Computed values

Formula; Case; Theory; Remark; Result
hcp Ru(10-10) with 7.6 N atoms per nm², deposited at random and annealed; mean of 2 samples, cut with its top layer 0.78 Å above the next, 92 Å² surface cell; LAK + Boltzmann transport; the same calculation in r2SCAN missed its lab check; "diffuseness 1 - p of electron scattering (share of drift momentum lost, 0 if specular) 0.740; added resistivity times thickness per surface of a thick film (averaged over current directions) 5.00 μΩ cm nm; added resistivity times thickness per surface of a thick film (current along [1-210]) 6.58 μΩ cm nm; added resistivity times thickness per surface of a thick film (current along [0001]) 3.42 μΩ cm nm"
(111)-oriented FCC rhodium surface with roughness from 0.75 ML of random on-lattice Rh adatoms; mean value from 2 model surfaces, 100 Å² per periodic surface cell; PBEsol + Boltzmann transport; the same calculation in r2SCAN missed its lab check; "diffuseness 1 - p of electron scattering (share of drift momentum lost, 0 if specular) 0.871; added resistivity times thickness per surface of a thick film 4.55 μΩ cm nm"
Al-terminated fluorite AuAl2(111) with a flat, clean surface; surface termination: first layer 0.87 Å above second layer ((Au)), primitive in-plane cell; r2SCAN + Boltzmann transport; this method missed its lab check on pure metals; "diffuseness 1 - p of electron scattering (share of drift momentum lost, 0 if specular) 0.557; added resistivity times thickness per surface of a thick film 11.31 μΩ cm nm; diffuseness 1 - p of electron scattering (share of drift momentum lost, 0 if specular) (before relaxation) 0.583; added resistivity times thickness per surface of a thick film (if it were fully diffuse) 20.33 μΩ cm nm"
TiN-capped hcp Ru(11-20) with a thin, melt-quenched cap; layer atom density 45 per nm², sample mean (N = 2), simulation cell area 80 Å²; r2SCAN + Boltzmann transport; "this method missed its lab check; a learned potential made the layer; so thin a layer can crystallize, which makes the result depend on the cell"; "diffuseness 1 - p of electron scattering (share of drift momentum lost, 0 if specular) 0.685; added resistivity times thickness per surface of a thick film (averaged over current directions) 5.27 μΩ cm nm; added resistivity times thickness per surface of a thick film (current along [0001]) 3.05 μΩ cm nm; added resistivity times thickness per surface of a thick film (current along [1-100]) 7.49 μΩ cm nm"
Si-terminated C54 TiSi2(010) roughened by a half-monolayer strip of its own atoms between two straight steps; cut with its top layer 0.72 Å above the next (Ti) layer, steps about 12.8 Å apart, 122 Å² surface cell, with a the shortest axis and c the longest; r2SCAN + Boltzmann transport; "this method missed its lab check on pure metals; the bare face reconstructs in this cell"; "diffuseness 1 - p of electron scattering (share of drift momentum lost, 0 if specular) 0.561; added resistivity times thickness per surface of a thick film (averaged over current directions) 10.85 μΩ cm nm; added resistivity times thickness per surface of a thick film (current along [100], parallel to the steps) 5.88 μΩ cm nm; added resistivity times thickness per surface of a thick film (current along [001], across the steps) 16.09 μΩ cm nm"
NiAl(110) (CsCl structure type) with a single Ta atom adsorbed per surface supercell; surface cell area 93 Å²; r2SCAN + Boltzmann transport; this method missed its lab check on pure metals; "diffuseness 1 - p of electron scattering (share of drift momentum lost, 0 if specular) 0.633; added resistivity times thickness per surface of a thick film (averaged over current directions) 8.76 μΩ cm nm; added resistivity times thickness per surface of a thick film (current along [001]) 5.95 μΩ cm nm; added resistivity times thickness per surface of a thick film (current along [1-10]) 11.59 μΩ cm nm; diffuse-scattering cross-section per defect 39.8 Å²; rise in resistivity times thickness over the clean surface's, scaled to one defect per nm² 5.51 μΩ cm nm"
bcc W(110) roughened by a two-layer-high mound of about one monolayer of its own atoms; 114 Å² surface cell; PBEsol + Boltzmann transport; the same calculation in r2SCAN missed its lab check; "diffuseness 1 - p of electron scattering (share of drift momentum lost, 0 if specular) 0.694; added resistivity times thickness per surface of a thick film (averaged over current directions) 9.31 μΩ cm nm; added resistivity times thickness per surface of a thick film (current along [001]) 11.19 μΩ cm nm; added resistivity times thickness per surface of a thick film (current along [1-10]) 7.43 μΩ cm nm"
Al-terminated θ-CuAl2(001) with 8.3 O atoms per nm², deposited at random and annealed; mean value from 2 model surfaces, 144 Å² per periodic surface cell; LAK + Boltzmann transport; the same calculation in r2SCAN missed its lab check on pure metals; "diffuseness 1 - p of electron scattering (share of drift momentum lost, 0 if specular) 0.713; added resistivity times thickness per surface of a thick film 14.42 μΩ cm nm"
Al-terminated L12 Al3Sc(100) with 8.2 O atoms per nm², deposited at random and annealed; mean value from 2 model surfaces, 134 Å² per periodic surface cell; LAK + Boltzmann transport; the same calculation in r2SCAN missed its lab check on pure metals; "diffuseness 1 - p of electron scattering (share of drift momentum lost, 0 if specular) 0.760; added resistivity times thickness per surface of a thick film 20.44 μΩ cm nm"
Pmmn Cu3Al(100) with one adsorbed N atom per cell; 92 Å² surface cell, with the a axis shorter than b; PBEsol + Boltzmann transport; the same calculation in r2SCAN missed its lab check on pure metals; "diffuseness 1 - p of electron scattering (share of drift momentum lost, 0 if specular) 0.544; added resistivity times thickness per surface of a thick film (averaged over current directions) 8.78 μΩ cm nm; added resistivity times thickness per surface of a thick film (current along [001]) 8.09 μΩ cm nm; added resistivity times thickness per surface of a thick film (current along [010]) 9.47 μΩ cm nm; diffuse-scattering cross-section per defect 40.9 Å²; rise in resistivity times thickness over the clean surface's, scaled to one defect per nm² 6.59 μΩ cm nm"
P-3m1 Pt2Al3(01-12) roughened by 0.5 monolayer of its own atoms on random lattice sites; mean of 2 samples, 151 Å² surface cell; r2SCAN + Boltzmann transport; this method missed its lab check on pure metals; "diffuseness 1 - p of electron scattering (share of drift momentum lost, 0 if specular) 0.832; added resistivity times thickness per surface of a thick film (averaged over current directions) 24.04 μΩ cm nm; added resistivity times thickness per surface of a thick film (current along [2-1-10]) 18.22 μΩ cm nm; added resistivity times thickness per surface of a thick film (current along [01-1-1]) 29.88 μΩ cm nm"
fcc Al(111) roughened by a compact island of about half a monolayer of its own atoms; surface cell area 111 Å²; LAK + Boltzmann transport; the same calculation in r2SCAN missed its lab check; "diffuseness 1 - p of electron scattering (share of drift momentum lost, 0 if specular) 0.947; added resistivity times thickness per surface of a thick film 9.16 μΩ cm nm"
C-adsorbed fcc Ir(111), 1 C atom per simulation cell; surface cell area 102 Å²; LAK + Boltzmann transport; the same calculation in r2SCAN missed its lab check; "diffuseness 1 - p of electron scattering (share of drift momentum lost, 0 if specular) 0.689; added resistivity times thickness per surface of a thick film 4.08 μΩ cm nm; diffuse-scattering cross-section per defect 21.6 Å²; rise in resistivity times thickness over the clean surface's, scaled to one defect per nm² 1.28 μΩ cm nm"
Al-term. B20-PtAl(110), clean flat surface; cut with its top layer 0.65 Å above the next (Al/Pt) layer, primitive surface cell; PBEsol with spin–orbit coupling + Boltzmann transport; "the same calculation in r2SCAN missed its lab check on pure metals; leaves out conduction by topological surface states"; "diffuseness 1 - p of electron scattering (share of drift momentum lost, 0 if specular) 0.381; added resistivity times thickness per surface of a thick film (averaged over current directions) 27.09 μΩ cm nm; added resistivity times thickness per surface of a thick film (current along [001]) 19.95 μΩ cm nm; added resistivity times thickness per surface of a thick film (current along [1-10]) 34.19 μΩ cm nm; diffuseness 1 - p of electron scattering (share of drift momentum lost, 0 if specular) (before relaxation) 0.380; added resistivity times thickness per surface of a thick film (if it were fully diffuse) 71.03 μΩ cm nm"
bcc W(100) capped with a thin melt-quenched WO3 layer; layer atom density 45 per nm², sample mean (N = 2), simulation cell area 161 Å²; PBEsol with spin–orbit coupling + Boltzmann transport; "the same calculation in r2SCAN missed its lab check; a learned potential made the layer; the bare face reconstructs in this cell; a lower electronic state was found but not used"; "diffuseness 1 - p of electron scattering (share of drift momentum lost, 0 if specular) 0.740; added resistivity times thickness per surface of a thick film 14.94 μΩ cm nm"
D022 Al3Ti(112) with one adsorbed F atom per cell; surface cell area 110 Å²; PBEsol + Boltzmann transport; the same calculation in r2SCAN missed its lab check on pure metals; "diffuseness 1 - p of electron scattering (share of drift momentum lost, 0 if specular) 0.844; added resistivity times thickness per surface of a thick film (averaged over current directions) 21.29 μΩ cm nm; added resistivity times thickness per surface of a thick film (current along [11-1]) 24.53 μΩ cm nm; added resistivity times thickness per surface of a thick film (current along [1-10]) 18.06 μΩ cm nm; diffuse-scattering cross-section per defect 14.3 Å²; rise in resistivity times thickness over the clean surface's, scaled to one defect per nm² 3.62 μΩ cm nm"
RuAl(110) (CsCl structure type) with a single Al atom adsorbed per surface supercell; surface cell area 101 Å²; r2SCAN + Boltzmann transport; this method missed its lab check on pure metals; "diffuseness 1 - p of electron scattering (share of drift momentum lost, 0 if specular) 0.537; added resistivity times thickness per surface of a thick film (averaged over current directions) 5.86 μΩ cm nm; added resistivity times thickness per surface of a thick film (current along [001]) 2.11 μΩ cm nm; added resistivity times thickness per surface of a thick film (current along [1-10]) 9.61 μΩ cm nm; diffuse-scattering cross-section per defect 12.7 Å²; rise in resistivity times thickness over the clean surface's, scaled to one defect per nm² 1.38 μΩ cm nm"
fcc Cu(100) capped with a thin melt-quenched SiO2 layer; layer atom density 38 per nm², sample mean (N = 2), simulation cell area 102 Å²; r2SCAN + Boltzmann transport; "this method missed its lab check; a learned potential made the layer"; "diffuseness 1 - p of electron scattering (share of drift momentum lost, 0 if specular) 0.503; added resistivity times thickness per surface of a thick film 5.74 μΩ cm nm"
Pnma Rh2Si(010) with one adsorbed H atom per cell; 80 Å² surface cell; LAK + Boltzmann transport; "the same calculation in r2SCAN missed its lab check on pure metals; a wider cell would probably scatter more"; "diffuseness 1 - p of electron scattering (share of drift momentum lost, 0 if specular) 0.548; added resistivity times thickness per surface of a thick film (averaged over current directions) 13.12 μΩ cm nm; added resistivity times thickness per surface of a thick film (current along [100]) 17.75 μΩ cm nm; added resistivity times thickness per surface of a thick film (current along [001]) 8.49 μΩ cm nm; diffuse-scattering cross-section per defect 7.1 Å²; rise in resistivity times thickness over the clean surface's, scaled to one defect per nm² 1.69 μΩ cm nm"
fcc Cu(111) roughened by a half-monolayer strip of its own atoms between two straight steps; step-to-step spacing L ≈ 13.1 Å, 66 Å² periodic surface cell; r2SCAN + Boltzmann transport; this method missed its lab check; "diffuseness 1 - p of electron scattering (share of drift momentum lost, 0 if specular) 0.348; added resistivity times thickness per surface of a thick film (averaged over current directions) 4.05 μΩ cm nm; added resistivity times thickness per surface of a thick film (current along [10-1], parallel to the steps) 2.57 μΩ cm nm; added resistivity times thickness per surface of a thick film (current along [1-21], across the steps) 5.53 μΩ cm nm"
fluorite CoSi2(110) with one adsorbed Cl atom per cell; 120 Å² surface cell; r2SCAN + Boltzmann transport; "this method missed its lab check on pure metals; the bare face reconstructs in this cell"; "diffuseness 1 - p of electron scattering (share of drift momentum lost, 0 if specular) 0.520; added resistivity times thickness per surface of a thick film (averaged over current directions) 9.02 μΩ cm nm; added resistivity times thickness per surface of a thick film (current along [1-10]) 7.64 μΩ cm nm; added resistivity times thickness per surface of a thick film (current along [001]) 10.46 μΩ cm nm; diffuse-scattering cross-section per defect 26.4 Å²; rise in resistivity times thickness over the clean surface's, scaled to one defect per nm² 4.58 μΩ cm nm"
CsCl-type IrAl(110) with 15.8 O atoms/nm², randomly deposited and annealed; mean value from 2 model surfaces, 101 Å² per periodic surface cell; PBEsol + Boltzmann transport; "the same calculation in r2SCAN missed its lab check on pure metals; a wider cell would probably scatter more"; "diffuseness 1 - p of electron scattering (share of drift momentum lost, 0 if specular) 0.523; added resistivity times thickness per surface of a thick film (averaged over current directions) 21.37 μΩ cm nm; added resistivity times thickness per surface of a thick film (current along [001]) 16.08 μΩ cm nm; added resistivity times thickness per surface of a thick film (current along [1-10]) 26.48 μΩ cm nm"
fcc Ir(111) capped with a thin melt-quenched SiO2 layer; layer atom density 38 per nm², sample mean (N = 2), simulation cell area 102 Å²; PBEsol + Boltzmann transport; "the same calculation in r2SCAN missed its lab check; a learned potential made the layer"; "diffuseness 1 - p of electron scattering (share of drift momentum lost, 0 if specular) 0.834; added resistivity times thickness per surface of a thick film 4.90 μΩ cm nm"
I4/mmm Pt2Si(112) under a thin melt-quenched TiN layer; layer atom density 44 per nm², sample mean (N = 2), simulation cell area 137 Å²; LAK + Boltzmann transport; "the same calculation in r2SCAN missed its lab check on pure metals; a learned potential made the layer; so thin a layer can crystallize, which makes the result depend on the cell"; "diffuseness 1 - p of electron scattering (share of drift momentum lost, 0 if specular) 0.954; added resistivity times thickness per surface of a thick film (averaged over current directions) 28.57 μΩ cm nm; added resistivity times thickness per surface of a thick film (current along [11-1]) 25.99 μΩ cm nm; added resistivity times thickness per surface of a thick film (current along [1-10]) 31.10 μΩ cm nm"
fcc Al(111) under a thin melt-quenched Si3N4 layer; layer of 51 atoms per nm², mean of 2 samples, 111 Å² surface cell; LAK + Boltzmann transport; "the same calculation in r2SCAN missed its lab check; a learned potential made the layer"; "diffuseness 1 - p of electron scattering (share of drift momentum lost, 0 if specular) 0.908; added resistivity times thickness per surface of a thick film 8.77 μΩ cm nm"
Pd/Si-terminated Fe2P-type Pd2Si(0001) under a thin melt-quenched TiN layer; layer of 44 atoms per nm², mean of 2 samples, cut with its top layer 1.75 Å above the next (Pd/Si) layer, termination variant 1, 145 Å² surface cell; r2SCAN + Boltzmann transport; "this method missed its lab check on pure metals; a learned potential made the layer; so thin a layer can crystallize, which makes the result depend on the cell"; "diffuseness 1 - p of electron scattering (share of drift momentum lost, 0 if specular) 0.824; added resistivity times thickness per surface of a thick film 41.08 μΩ cm nm"
hcp Ru(11-20) under a thin melt-quenched Ta layer; layer atom density 26 per nm², sample mean (N = 2), simulation cell area 80 Å²; LAK + Boltzmann transport; "the same calculation in r2SCAN missed its lab check; a learned potential made the layer; so thin a layer can crystallize, which makes the result depend on the cell"; "diffuseness 1 - p of electron scattering (share of drift momentum lost, 0 if specular) 0.518; added resistivity times thickness per surface of a thick film (averaged over current directions) 3.98 μΩ cm nm; added resistivity times thickness per surface of a thick film (current along [0001]) 2.57 μΩ cm nm; added resistivity times thickness per surface of a thick film (current along [1-100]) 5.39 μΩ cm nm"
PdSi(010) (MnP structure type) with a single Cl atom adsorbed per surface supercell; surface cell area 137 Å²; LAK + Boltzmann transport; the same calculation in r2SCAN missed its lab check on pure metals; "diffuseness 1 - p of electron scattering (share of drift momentum lost, 0 if specular) 0.660; added resistivity times thickness per surface of a thick film (averaged over current directions) 14.94 μΩ cm nm; added resistivity times thickness per surface of a thick film (current along [100]) 12.11 μΩ cm nm; added resistivity times thickness per surface of a thick film (current along [001]) 17.77 μΩ cm nm; diffuse-scattering cross-section per defect 23.6 Å²; rise in resistivity times thickness over the clean surface's, scaled to one defect per nm² 5.35 μΩ cm nm"
Si-terminated MnP-type NiSi(001) with 15.6 O atoms per nm², deposited at random and annealed; avg. of 2 samples in a 103 Å² surface cell, top layer to next (Ni) layer 0.59 Å as cut; LAK + Boltzmann transport; "the same calculation in r2SCAN missed its lab check on pure metals; the bare face reconstructs in this cell"; "diffuseness 1 - p of electron scattering (share of drift momentum lost, 0 if specular) 0.543; added resistivity times thickness per surface of a thick film (averaged over current directions) 9.74 μΩ cm nm; added resistivity times thickness per surface of a thick film (current along [010]) 15.00 μΩ cm nm; added resistivity times thickness per surface of a thick film (current along [100]) 4.56 μΩ cm nm"
D022 Al3Hf(112) with one adsorbed C atom per cell; surface cell area 116 Å²; LAK + Boltzmann transport; the same calculation in r2SCAN missed its lab check on pure metals; "diffuseness 1 - p of electron scattering (share of drift momentum lost, 0 if specular) 0.899; added resistivity times thickness per surface of a thick film (averaged over current directions) 23.76 μΩ cm nm; added resistivity times thickness per surface of a thick film (current along [11-1]) 29.44 μΩ cm nm; added resistivity times thickness per surface of a thick film (current along [1-10]) 18.09 μΩ cm nm; diffuse-scattering cross-section per defect 21.0 Å²; rise in resistivity times thickness over the clean surface's, scaled to one defect per nm² 5.56 μΩ cm nm"
Al-terminated CsCl-type NiAl(100) under a thin melt-quenched SiC layer; layer atom density 44 per nm², sample mean (N = 2), simulation cell area 131 Å²; r2SCAN + Boltzmann transport; "this method missed its lab check on pure metals; a learned potential made the layer"; "diffuseness 1 - p of electron scattering (share of drift momentum lost, 0 if specular) 0.717; added resistivity times thickness per surface of a thick film 8.15 μΩ cm nm"
Al-term. B32-LiAl(111), clean flat surface; surface termination: first layer 0.92 Å above second layer ((Li)), primitive in-plane cell; PBEsol + Boltzmann transport; the same calculation in r2SCAN missed its lab check on pure metals; "diffuseness 1 - p of electron scattering (share of drift momentum lost, 0 if specular) 0.785; added resistivity times thickness per surface of a thick film 42.37 μΩ cm nm; diffuseness 1 - p of electron scattering (share of drift momentum lost, 0 if specular) (before relaxation) 0.791; added resistivity times thickness per surface of a thick film (if it were fully diffuse) 53.98 μΩ cm nm"